rhombohedral ZnK4P2 (11-20) (space group R-3m, no. 166), 14.1 Å film; PBE; ⟨dNN⟩ 2.797 Å; distance between the top and bottom atomic planes of the slab 11.41 Å; shortest interatomic distance 2.222 Å
YFe2Si2 (space group I4/mmm), (100) surface, 9.8 Å film; SevenNet-0 (machine-learned potential); γ_surf 1.80 J/m2
orthorhombic TaTiSi4 (space group F222, no. 22); PBEsol; density of electronic states g(E) within roughly 0.4 eV on either side of the Fermi level 0.286 states/eV per atom
triclinic Ga2TeS2 (space group P1, no. 1); PBE (remark: doubtful); average high-frequency dielectric constant 7.388; isotropically averaged refractive index n(λ → ∞) 2.718